orthorhombic Cd$_{2}$Sn$_{4}$Te$_{5}$S (Cmmm, no. 65); r²SCAN+SOC (remark: doubtful: the cell and its end members may not have kept one structure); E$_{mix}$ (ref. Sn$_{2}$CdS$_{3}$ and Sn$_{2}$CdTe$_{3}$, both I4/mmm) 20.48 meV atom⁻¹